DFT results

G0W0 from r²SCAN (with r²SCAN's spin-orbit coupling added) predicts that CdGe2I6 in No. 162 has a calculated least direct gap by G0W0 with spin-orbit coupling of 3.17 eV and a calculated excess of the least direct gap over the band gap by G0W0 with spin-orbit coupling of 0.30 eV.